DFT results

Formula, Space group, Method, Re εr at 633 nm wavelength, Imaginary permittivity ε″ at 633 nm
CuRh₅Zn₆, Immm, DFT (r2SCAN), -3.4, 21
As₂PSSc₄, P2/m, DFT (r2SCAN), 8.7, 8.7
Ag₅Sr₂Zn₄, Fmmm, DFT (r2SCAN), -16, 10
C₆H₈FeN₁₀O₂S₂, C2/c, r²SCAN+rVV10, 4.5, 0.28
Al₅Ba₂SnSr₃, P6̄m2, DFT (r2SCAN), 1.8, 21
CMo₂, Pnnm, DFT (r2SCAN), -1.5, 23
Rh₂Sb₄Sr₃, C2/m, r²SCAN+rVV10, -0.08, 13
GaNiPdZr, F4̄3m, DFT (r2SCAN), 7.9, 15